Simulation summary

crystal  functional  remark  result
Al(EtCp)I adsorbed on Al/Ir-terminated IrAl(110)  rev-vdW-DF2  some starts fell apart, so it may be short-lived  shortest Al-Ir distance (adsorbate Al, surface Ir) 2.52 Å; d_min(Al_ads-Al_surf) 2.56 Å; shortest C-Ir distance (adsorbate C, surface Ir) 2.21 Å; shortest C-Al distance (adsorbate C, surface Al) 2.33 Å; maximum C-C bond length within the adsorbate 1.53 Å; Al–C bond distance in the adsorbate 2.19 Å
AlH3 adsorbed on Ir(111)  rev-vdW-DF2  a bond is so stretched that an adsorbate may be little more than its pieces  shortest Al-Ir distance (adsorbate Al, surface Ir) 2.46 Å; shortest H-Ir distance (adsorbate H, surface Ir) 1.63 Å; Al–H bond distance in the adsorbate 1.58 Å